Computed values

## Rh (rhodium) (Fm3̄m, #225), close-packed ledge of type A, with a fourfold microfacet, on (111)-oriented surfaces, non-reconstructed (557) vicinal slab, 1 ML step height, 13.1 Å terrace width
LDA on rescaled PBEsol geometries results
remark: the same calculation in r2SCAN+rVV10 missed its lab check
formation energy per step-edge period: 595 meV
step energy per unit length: 224.3 meV/Å